DFT results

| formula | space group | case | method | result | measured |
|---|---|---|---|---|---|
| AgInGeSe₄ | I4̄, No. 82 | uniaxial strain ∥ [001]: +1.5% | HSE06 | lowest optical-branch frequency at the BZ center (negative for an imaginary mode) 47.23 cm^-1 | - |
| Nb3Ru6InGa2 | Immm | - | r2SCAN | formation enthalpy -0.51 eV per atom | - |
| rutile titanium(IV) oxide | - | - | r2SCAN | mean electronic dielectric constant ε∞ 6.994; polarization-averaged long-wavelength refractive index 2.645; extraordinary minus ordinary refractive index 0.229 | electronic permittivity 7.3 (rutile, square of refractive index), refractive index 2.72 (rutile), size of the birefringence 0.287 (rutile, at 589 nm) |
| AuAlS₂ | P2/c, No. 13 | - | PBEsol | lowest optical-branch frequency at the BZ center (negative for an imaginary mode) 47.33 cm^-1 | - |